Computed values

compound; symmetry; case; functional; remark; result
PtPdSi2; Pmc21; (010) surface, 12.1 Å film; PBEsol; -; density of states within about 0.2 eV of the Fermi energy 0.482 states/eV per atom
AlGeSr; P-6m2, hexagonal; (11-20) facet, 10.8 Å film; PBE; -; density of states within about 0.2 eV of the Fermi energy 0.424 states/eV per atom
NbO4Ru; Cmmm, orthorhombic; -; PBEsol; -; "density of states within about 0.2 eV of the Fermi energy 0.689 states/eV per atom; Hill shear modulus 78.73 GPa; modulus of elasticity (Hill average) 214.4 GPa"
HfSi6Ta2; C222, orthorhombic; (001) facet, 13.3 Å film; PBEsol; -; γ_surf 2.60 J/m^2
S2Zr; Pca2_1, orthorhombic; (100) facet, 6.4 Å film; optB88-vdW; -; E_vac − E_CBM 3.46 eV
AlGaO6Sc2; R3, rhombohedral; neutral V_Al, 40-atom cell; PBE; -; "computed largest energy gap near the Fermi level 4.066 eV; computed gap between the highest occupied and lowest unoccupied levels 0.000 eV"
wurtzite AlP; P6_3mc, hexagonal; (10-10) facet, 6.7 Å film; PBE; doubtful: it includes the strain energy of another functional's geometry; γ_surf 0.77 J/m^2
CrN2Ti; P4/mmm, tetragonal; (110) facet, 8.3 Å film; PBEsol; -; γ_surf 1.39 J/m^2